At the rev-vdW-DF2 level, the oxygen adatom on the (111) face of rhodium with a pre-existing C5H5 adlayer of 1.3 rings per nm² (1.57 nm² cell) shows a shortest O–Rh bond length between adsorbate and surface of 1.99 Å.